Task: estimate the r²SCAN result for the v(C) (q = 0) defect in calcite (CaCO3) (40-site supercell, all Δμ = 0 relative to the elemental phases).
Answer: ΔE_f 7.00 eV

Task: estimate the rVV10 result for a neutral Te-on-Se antisite in Ge4SSeTe2 in Pm (32-atom cell, from the pure elements).
Answer: ΔE_f 0.35 eV

Task: estimate the GGA-PBE result for the v(Ti) (q = 0) defect in tetragonal NbTiO4 in P-42_1m (24-site supercell, all Δμ = 0 relative to the elemental phases) (remark: doubtful: it includes the strain energy of another functional's geometry).
Answer: ΔE_f 3.29 eV

Q: What does GGA-PBE give for the Al(Cu) (q = 0) defect (next to 7 Al and 5 Cu) in monoclinic Al4Cu3 in C2/m (aluminum-rich, 35 atoms/cell)?
A: The ΔE_f is 0.21 eV.

Task: estimate the r2SCAN+D3(BJ) result for the v(Sb) (q = 0) defect (site 1 of 2) in monoclinic BiSbSeTe2 in Cm (30-site supercell, all Δμ = 0 relative to the elemental phases).
Answer: ΔE_f 1.80 eV

Task: estimate the DFT-LDA result for the v(Sn) (q = 0) defect (site 2 of 2) in orthorhombic Sn2Cu3Au3 in Amm2 (32-site supercell, all Δμ = 0 relative to the elemental phases) (remark: doubtful).
Answer: ΔE_f 1.16 eV

Q: What does PBE+D3 give for the v(In) (q = 0) defect in rhombohedral GaInNAs in R3m (28-site supercell, all Δμ = 0 relative to the elemental phases) (remark: doubtful: it includes the strain energy of another functional's geometry)?
A: The ΔE_f is -2.45 eV.

Q: What does PBE+rVV10L give for a neutral Al vacancy (site 2 of 2) in InAl2As3 in P3m1 (24-atom cell, from the pure elements) (remark: doubtful: it includes the strain energy of another functional's geometry)?
A: The ΔE_f is 2.28 eV.

Q: What does GGA-PBEsol give for a neutral Se vacancy (site 4 of 6) in a sheet of BiSb3Se6 (20-atom cell, from the pure elements)?
A: The ΔE_f is 1.86 eV.

Q: What does GGA-PBE give for a neutral B interstitial in IrO2 in P42/mnm (24-atom cell, Ir-rich)?
A: The ΔE_f is 0.22 eV.

Q: What does PET-OMat-S (machine-learned potential) give for a neutral Zr vacancy in reidite (ZrSiO4) in I41/a (24-atom cell, from the pure elements)?
A: The ΔE_f is 16.29 eV.

Task: estimate the SevenNet-l3i5+D3(BJ) (machine-learned potential) result for a neutral Sn interstitial in SnMgO2 in P21/m (32-atom cell, from the pure elements).
Answer: ΔE_f 1.53 eV

Task: estimate the DFT-LDA result for the v(Mo) (q = 0) defect in hexagonal Ru3Mo in P6_3/mmc (molybdenum-rich, 24 atoms/cell).
Answer: ΔE_f 3.69 eV

Task: estimate the r²SCAN result for a neutral Ti vacancy in Ba2ZrTiO6 in Fm-3m (40-atom cell, from the pure elements).
Answer: ΔE_f 16.51 eV

Task: estimate the PET-OMat-S (machine-learned potential) result for a neutral S vacancy (site 1 of 3) in Mo2S3Te in P3m1 (24-atom cell, from the pure elements) (remark: doubtful: it includes the strain energy of another functional's geometry).
Answer: ΔE_f 3.19 eV

Task: estimate the RPBE+D3 result for the Li(i) (q = 0) defect in cubic antiperovskite Na3OCl (40-site supercell, all Δμ = 0 relative to the elemental phases) (remark: doubtful: it includes the strain energy of another functional's geometry).
Answer: ΔE_f 2.09 eV